First-principles data

r2SCAN+rVV10 run on ordered W0.5Mo0.5S2, vanadium substituting for Mo in a sheet, 1 out of 6 finished: workfunction = 6.0 eV
SevenNet-l3i5 (machine-learned potential) run on rhombohedral CaCu3S3 (R-3), Sr substituting for Ca (Sr_Ca), 1 out of 8 finished: substitutional energy = 0.1 eV
PET-OMat-S (machine-learned potential) run on monoclinic NiPt7Si8 (Pm), Ga substituting for Pt (Ga_Pt) (site 7 of 7), 1 out of 14 finished: substitutional energy = 2.5 eV
PBEsol run on Co5Pd3 (Amm2) finished: average distance between Pd and its 12 nearest neighbours = 2.593 Å
r2SCAN run on tetragonal Ir2MgO6 (P4_2/mnm) finished: ΔHf = -1.3 eV atom⁻¹
PBEsol run on hexagonal AsFrZn (P6_3/mmc), In substituting for Zn (In_Zn), 1 out of 8 (remark: doubtful) finished: net spin magnetic moment per cell = 0.111 μB, maximum local spin moment = 0.010 μB
r2SCAN run on trigonal HfNbTa (P3m1), Ti substituting for Nb (Ti_Nb), 1 out of 9 finished: substitutional energy = 0.1 eV
PBEsol run on ScCuSeS (Cm) finished: ΔHf = -1.2 eV atom⁻¹
PET-OMat-S (machine-learned potential) run on Sr2PdGa3 (P-6m2), neutral H interstitial, 24-atom cell, from the pure elements finished: formation energy E_f = -0.2 eV
r2SCAN+rVV10 run on monoclinic Pt2Te3 (C2/m), Mg substituting for Pt (Mg_Pt) (next to 3 Pt and 3 Te), 1 out of 12 finished: electronic density of states near the Fermi level (within about 0.4 eV) = 0.343 states/eV per atom
PBEsol run on HfZr3Sb2P2 (Cm) finished: electronic density of states near the Fermi level (within about 0.4 eV) = 0.298 states/eV per atom
PBEsol run on rhombohedral N3Nb2V (R32), neutral Nb on the vanadium site (Nb_V), calculated in a cell of 24 atoms finished: electronic density of states near the Fermi level (within about 0.4 eV) = 0.176 states/eV per atom
PBEsol+SOC run on orthorhombic europium(II) hydride (EuH2) (Pnma), (001) surface plane, 10.4 Å thick film finished: surface energy = 0.9 J/m2
r2SCAN run on triclinic ordered In0.5Al0.5As0.25Sb0.75 (P1), neutral vacant Al site (Vac_Al) (next to 2 As and 2 Sb), 32 atoms per supercell, pure elements as reference finished: formation energy E_f = 3.2 eV
HSEsol run on tetragonal AsSTh (P4/nmm), (100) surface plane, 7.9 Å thick film finished: theoretical direct band gap = 1.103 eV
r2SCAN+rVV10 run on ordered BiSbS1.5Te1.5, freestanding sheet finished: IP = 5.2 eV
rev-vdW-DF2 run on monoclinic AuGaS2 (Cc), (010) surface plane, 4.2 Å thick film (remark: doubtful: it includes the strain energy of another functional's geometry) finished: surface energy = 0.1 J/m2
r2SCAN run on L10 CoPt (P4/mmm), Li substituting for Pt, 1 in 16 finished: lattice parameter along the a axis = 2.677 Å, lattice constant c = 3.720 Å, ⟨dNN⟩ (dopant site, 12-fold coordination) = 2.643 Å, atomic volume change ΔΩ/Ω0 = -0.149 %
MS-B86bl run on monoclinic Ga5N2P2Sb (Cm) finished: electronic density of states near the Fermi level (within about 0.4 eV) = 0.155 states/eV per atom
HISS+SOC run on AgAlZr, (001)-oriented slab, ~11 Å thick, indexed on the ordered crystal's axes finished: theoretical energy band gap = 0.0 eV
r2SCAN run on orthorhombic IrSiTa (Pnma), Hf substituting for Ta (Hf_Ta), 1 out of 8 finished: substitutional energy = -0.8 eV
MACE-MPA-0 (machine-learned potential) run on tetragonal Co4Ga3V (I4/mmm), (100) surface plane, 8.0 Å thick film finished: surface energy = 1.6 J/m2
PET-MAD-S 1.6 (machine-learned potential) run on orthorhombic Ga3NPSb (Imm2) finished: B0 = 84 GPa
optB86b-vdW run on cubic Ir7Zn (Fm-3m), neutral C interstitial (C_i), in the iridium-rich limit, using a cell of 32 atoms (remark: doubtful: it includes the strain energy of another functional's geometry) finished: formation energy E_f = 1.8 eV